Benchmark for La2Si2O7 (P21/c)

Density. Experiment gives 4.61 g/cm³ (type G (pseudo-orthorhombic, P21/n), powder, 293 K, pycnometer), 4.85 g/cm³ (monoclinic) and 4.71 g/cm³ (type G (pseudo-orthorhombic, P21/n), powder, X-ray density). Calculations give 5.14 g/cm³ with DFT-HSE06.